Computed values

When Ir2Si3S3 (space group R-3, #148) is calculated with r²SCAN+rVV10, the net magnetic moment μ is 0.00 μB per atom. We ran r²SCAN+rVV10 on Ni2GeAs (space group R-3m, #166) and found that its net magnetic moment μ is 0.00 μB per atom. When KNiZnGa4 (space group P4/mmm) is calculated with r2SCAN, the net magnetic moment μ is 0.00 μB per atom. We ran r²SCAN+rVV10 on Be4Ga4SbAs3Te4 (space group P2221) and found that its net magnetic moment μ is 0.00 μB per atom.